First-principles data

Within transition-state theory on optB88-vdW//r2SCAN+rVV10, the reaction C5H13O2Si* + H* → C3H8 + C2H6O2Si* at a full inhibitor layer of trimethoxy(propyl)silane (bound by Si(nPr)(OMe)3 + H* → SiC5H13O2* + CH4O; 2.8 per nm²) on amorphous SiO2 with 4.1 OH per nm² (1.45 nm² cell) (remark: r2SCAN+rVV10 missed its lab check on layers' densities and losses; a higher saddle may lie on the way; one patch of a glass that a learned potential made; the loss may only thin the layer; the slab has a lower form) is found to have a base-10 logarithm of the per-site net rate in s⁻¹ at 150 °C, assuming no competing reactions of -17.7, a base-10 logarithm of the per-site net rate in s⁻¹ at 250 °C, assuming no competing reactions of -11.9, a base-10 logarithm of the per-site net rate in s⁻¹ at 350 °C, assuming no competing reactions of -8.0 and a base-10 logarithm of the per-site net rate in s⁻¹ at 450 °C, assuming no competing reactions of -5.1. The reaction tBuCOOH → C5H9O2* + H* (by C-H scission; tBuCOOH = pivalic acid) on clean Mo(110) surface (1.12 nm² cell, gas at 10 Pa) was studied in transition-state theory on optB88-vdW//r2SCAN+rVV10 (remark: r2SCAN+rVV10 missed its lab check on sticking probabilities; assumes that the H is carried off; with estimated vibrations), where its base-10 logarithm of the per-site net rate in s⁻¹ at 150 °C, assuming no competing reactions equals 3.3, its base-10 logarithm of the per-site net rate in s⁻¹ at 250 °C, assuming no competing reactions equals 4.3, its base-10 logarithm of the per-site net rate in s⁻¹ at 350 °C, assuming no competing reactions equals 4.3 and its base-10 logarithm of the per-site net rate in s⁻¹ at 450 °C, assuming no competing reactions equals 4.3. Within transition-state theory on rev-vdW-DF2//r2SCAN+rVV10, the reaction [C2H3O2]* + WF6 → F* + [C2H3O2]WF5* at a full inhibitor layer of acetic acid (bound by AcOH + OH* → C2H3O2* + H2O; 5.4 per nm²) on amorphous Al2O3 surface with an OH density of 7.2 nm⁻² (1.11 nm² cell, gas at 10 Pa) (remark: not checked against measurements; an unconfirmed saddle; one patch of a glass that a learned potential made; other bonds change too; the product can fall back, so it assumes a further step that takes 1 s; the reference layer relaxed to a lower form; the slab has a lower form; with estimated vibrations) is found to have a base-10 logarithm of the per-site net rate in s⁻¹ at 250 °C, assuming no competing reactions of -18.5, a base-10 logarithm of the per-site net rate in s⁻¹ at 400 °C, assuming no competing reactions of -17.3 and a base-10 logarithm of the per-site net rate in s⁻¹ at 550 °C, assuming no competing reactions of -16.5. The reaction aniline → NHPh* + H* (by N-H scission) on hydroxyl-covered (-111) face of monoclinic-phase HfO2 with 2.3 singly coordinated and 2.3 bridging OH species per nm² (1.31 nm² cell, gas at 10 Pa) was studied in transition-state theory on rev-vdW-DF2//r2SCAN+rVV10 (remark: this method missed its lab check on sticking probabilities; the adsorbed and transition states count from slightly different forms of the surface; the product can fall back, so it assumes a further step that takes 1 s; the reference surface relaxed to a lower form; the surface rearranged as it relaxed; with estimated vibrations), where its base-10 logarithm of the per-site net rate in s⁻¹ at 150 °C, assuming no competing reactions equals -7.4, its base-10 logarithm of the per-site net rate in s⁻¹ at 250 °C, assuming no competing reactions equals -6.6, its base-10 logarithm of the per-site net rate in s⁻¹ at 350 °C, assuming no competing reactions equals -7.6 and its base-10 logarithm of the per-site net rate in s⁻¹ at 450 °C, assuming no competing reactions equals -8.4. The reaction N-H* + Zr(NMe2)4 → N-Zr(NMe2)3* + HNMe2 (Zr(NMe2)4 = tetrakis(dimethylamido)zirconium) on amorphous Si3N4, surface groups: 4.3 NH2/nm² + 4.3 NH/nm² (1.16 nm² cell, gas at 10 Pa) was studied in transition-state theory on rev-vdW-DF2//r2SCAN+rVV10 (remark: this method missed its lab check on sticking probabilities; crowded by its periodic images; includes a surface proton's move; its edge-sharing tetrahedra may be unusually reactive; one patch of a glass that a learned potential made; the slab has a lower form), where its base-10 logarithm of the per-site net rate in s⁻¹ at 150 °C, assuming no competing reactions equals 1.3, its base-10 logarithm of the per-site net rate in s⁻¹ at 250 °C, assuming no competing reactions equals -0.2, its base-10 logarithm of the per-site net rate in s⁻¹ at 350 °C, assuming no competing reactions equals -1.2 and its base-10 logarithm of the per-site net rate in s⁻¹ at 450 °C, assuming no competing reactions equals -1.9. Within transition-state theory on ωB97M-V//r2SCAN+rVV10, the reaction Si-H* + Si2H6 → Si-SiH3* + SiH4 on (110)-oriented silicon terminated with one hydrogen per topmost surface atom (1.25 nm² cell, gas at 10 Pa) (remark: r2SCAN+rVV10 missed its lab check on sticking probabilities) is found to have a base-10 logarithm of the per-site net rate in s⁻¹ at 150 °C, assuming no competing reactions of -28.1, a base-10 logarithm of the per-site net rate in s⁻¹ at 250 °C, assuming no competing reactions of -22.6, a base-10 logarithm of the per-site net rate in s⁻¹ at 350 °C, assuming no competing reactions of -18.8 and a base-10 logarithm of the per-site net rate in s⁻¹ at 450 °C, assuming no competing reactions of -16.1. The reaction [C4H9S]* + MoCl5 → Cl* + [C4H9S]MoCl4 at a full inhibitor layer of butanethiol (bound by BuSH + OH* → C4H9S* + H2O; 2.7 per nm²), less one molecule per cell, on amorphous TiO2 surface with an OH density of 4.1 nm⁻² (1.46 nm² cell, gas at 10 Pa) was studied in transition-state theory on HSE06-D3(BJ)//r2SCAN+rVV10 (remark: not checked against measurements; from a constrained structure, not a true saddle; in the adsorbed product the ligand only bridges to the surface; one patch of a glass that a learned potential made; the products lie above the transition state; the separated products may be too high; with estimated vibrations), where its base-10 logarithm of the per-site net rate in s⁻¹ at 250 °C, assuming no competing reactions equals 4.1, its base-10 logarithm of the per-site net rate in s⁻¹ at 400 °C, assuming no competing reactions equals 4.1 and its base-10 logarithm of the per-site net rate in s⁻¹ at 550 °C, assuming no competing reactions equals 4.0. Within transition-state theory on r2SCAN+rVV10, the reaction Mo(MeCp)(CO)2(NO) → Mo(MeCp)(CO)2* + NO* (Mo(MeCp)(CO)2(NO) = dicarbonyl(methylcyclopentadienyl)(nitrosyl)molybdenum) on clean Ru(0001) surface (1.01 nm² cell, gas at 10 Pa) (remark: this method missed its lab check on sticking probabilities; the product can fall back, so it assumes a further step that takes 1 s; with estimated vibrations) is found to have a base-10 logarithm of the per-site net rate in s⁻¹ at 150 °C, assuming no competing reactions of -2.9, a base-10 logarithm of the per-site net rate in s⁻¹ at 250 °C, assuming no competing reactions of -2.0, a base-10 logarithm of the per-site net rate in s⁻¹ at 350 °C, assuming no competing reactions of -1.4 and a base-10 logarithm of the per-site net rate in s⁻¹ at 450 °C, assuming no competing reactions of -0.9.